Computed values

Hg2SiSe2S2 [P1]
functional: WC
remark: doubtful: it includes the strain energy of another functional's geometry
mixing energy relative to Hg2SiS4 and Hg2SiSe4 in the I-4 structure: 1.173 meV/atom